Simulation summary

r2SCAN+rVV10 gives monoclinic palladium platinum selenide (PdPtSe4) [P2/m, #10] a minimum platinum–selenium bond distance d_min of 2.50 Å and a minimum palladium–selenium bond distance d_min of 2.52 Å.

r²SCAN gives the (111) surface of cubic vanadium telluride (V3Te) [Pm-3n, #223] (top layer 3 V, then Te and, on the other side, top layer Te, then 3 V) an average surface energy of the two slab faces of 2.05 J/m^2 and a mean direction-averaged surface stress (tensile positive) of 2.3 N/m.

r²SCAN gives the (111) surface of cubic nickel iron oxide (Ni2FeO4) [Fd-3m, #227] (top layer Ni, then Fe) a work function φ of 3.48 eV.

HSE06 gives Zr_In in Rh2O3(II)-type In2O3 a (0/+) donor level above the valence band of 2.46 eV and a (0/+) donor level below the conduction band of 0.01 eV.

HSE06 gives Al_Mg in orthorhombic ordered Mg0.5Zn0.5Se [Pmc21, #26] a (0/+) donor level above the valence band of 2.96 eV and a (0/+) donor level below the conduction band of 0.04 eV.

r²SCAN gives the (001) surface of tetragonal intermetallic Ti4IrAg [P4/mmm, #123] (top layer Ag, then Ti and, on the other side, top layer Ti, then Ti and Ir) an average surface energy of the two slab faces of 1.47 J/m^2 and a mean direction-averaged surface stress (tensile positive) of 1.6 N/m.

r²SCAN gives the (001) surface of monoclinic barium neodymium indium oxide (BaNdInO4) [P21/c, #14] (top layer O, then In) an outward displacement of the outermost O atoms relative to the slab centre of 0.11 Å.

HSE06 predicts that the (001) surface of tetragonal calcium nickel cobalt fluoride (CaNiCoF6) [P42nm, #102] (top layer 2 F, then Co, from the bulk band edges) has an ionization potential of 6.88 eV.

r²SCAN predicts that the (110) surface of AuBe [P213] (ending in Be over AuBe) has a work function φ of 4.64 eV.

r²SCAN gives Na_Zn-Ag_Zn in zincblende SZn a (−/0) acceptor level above the valence band of 0.23 eV and a (2−/−) double acceptor level above the valence band of 0.97 eV.

r2SCAN with HSE06 band edges predicts that N_O in orthorhombic gallium aluminum oxide (GaAlO3) [Pna21, #33] (under growth conditions most conducive to the defect, on the 4a site at (0.02, 0.68, 0.06)) has a formation energy at the VBM for charge state +1 of 1.63 eV, a formation energy at the VBM for charge state 0 of 2.98 eV and a formation energy at the VBM for charge state -1 of 5.06 eV.

r²SCAN gives the (001) surface of LuPt2Si2 [P4/nmm] (ending in Lu over Pt and, on the other side, ending in Si over 2 Pt) an average surface energy of the two slab faces of 1.76 J/m^2 and a mean direction-averaged surface stress (tensile positive) of 0.1 N/m.

r2SCAN with HSE06 band edges predicts that Li_Mg in orthorhombic GeMg2O4 [Imma, #74] (4e site (0, 0.25, 0.64)) (remark: further charges may be stable) has a zero-phonon line for electron capture in charge state 0 of 3.26 eV, a Franck-Condon shift dFC for capture of an electron by a center of charge 0 of 1.35 eV, an average phonon energy for electron capture in charge state 0 of 66 meV, a lower bound to the Huang-Rhys S factor for electron capture at a centre in charge state 0 of 20.5, a classical barrier height Eb for radiationless electron capture at defect charge 0 of 0.67 eV and a free-to-bound emission peak (radiative electron capture, initial q = 0) of 1.91 eV.

HSE06 gives a random alloy of Cu2CdGeTe1.5Se2.5 [I-42m] a computed band gap with SOC of 0.67 eV and a computed bandgap bowing coefficient b of 0.30 eV.

r2SCAN with HSE06 band edges gives P_Si in wurtz-stannite Ag2CdS4Si (under the most favorable growth conditions for the defect) (remark: further charges may be stable) a defect formation energy at mid-gap of 0.67 eV.

r²SCAN gives the (001) surface of orthorhombic intermetallic CoIrZn6 [Pmm2, #25] (top layer 2 Zn, then CoZn) a work function φ of 4.48 eV.

HSE06 gives Mg_Ti-Al_Ti in rutile O2Ti (remark: sensitive to the host's soft mode) a (3−/0) transition level above the valence band of 0.57 eV and a (3−/0) transition level below the conduction band of 2.81 eV.

r2SCAN+U+rVV10 gives CaMnCl6 [C2] an E_form of -1.61 eV per atom.

r2SCAN+rVV10 with HSE06 band edges gives Mg_Al in tetragonal barium gallium aluminum telluride (BaGaAlTe4) [P4/nbm, #125] (under the most favorable growth conditions for the defect) a formation energy at the VBM for charge state 0 of 1.20 eV and a formation energy at the VBM for charge state -1 of 1.29 eV.

r²SCAN predicts that the (0001) surface of AgInSe2 [R-3m] (ending in half a plane of Ag over Se) has an E_surf of 0.52 J/m^2.

r2SCAN with HSE06 band edges gives B_Si in coesite (O2Si) [C2/c, #15] (Wyckoff site 8f, x = 0.22, y = 0.41, z = 0.46, optimal growth conditions for forming this defect) (remark: further charges may be stable) a defect formation energy at mid-gap of 0.63 eV.

r2SCAN+U predicts that the (10-10) surface of hexagonal Fe2O9Se3 [P63/m, #176] (top layer O, then Se and 2 O) has a Fe magnetic moment (topmost sites, within atomic spheres) of 3.81 μB.

r²SCAN predicts that tetragonal copper zinc aluminum selenide (CuZn2AlSe4) [I-42m, #121] has an E_form of -0.80 eV per atom.

r2SCAN+rVV10 with HSE06 band edges gives Mg on Bi's site in alpha-Bi2O2(SeO3) [Aem2] (site 4c at 0.38 0.25 0.47, in the growth that favours it most) (remark: further charges may be stable) a defect formation energy at mid-gap of 0.61 eV.